Q: What does DFT-HSE06 give for Ni2La2AsP (P-6m2)?
A: The calculated bandgap is 0.00 eV.

Task: estimate the DFT-PBEsol result for HgMg5S4Te2 (R3).
Answer: ΔEf -0.99 eV/atom

Q: What does DFT-r2SCAN give for BaZnIn3 (I4mm) (remark: without LO-TO splitting)?
A: The highest-frequency Γ mode without LO–TO splitting is 167 cm⁻¹.

Q: What does DFT-r2SCAN give for Ni3CoFe (Cm)?
A: The volume is 10.8 Å^3/atom.

Task: estimate the DFT-r2SCAN result for In2YbSb2 (P-3m1).
Answer: volume 30.9 Å^3/atom

Task: estimate the DFT-HSE06 result for BaAu2InSn (I-4m2).
Answer: volume 26.4 Å^3/atom

Task: estimate the DFT (LDA) result for RhNaTe2 (R-3m).
Answer: elastic constant C33 48.17 GPa, elastic constant C44 17.51 GPa, Poisson's ratio νH in the Hill approximation 0.292, longitudinal wave speed cL in a polycrystal 3.463 km s⁻¹, speed of sound (shear waves, polycrystal) 1.878 km s⁻¹ and ΘD (elastic) 216.1 K

Q: What does r2SCAN+D3(BJ) give for NbTa3Cu4O12 (C2)?
A: The volume is 13.4 Å^3/atom.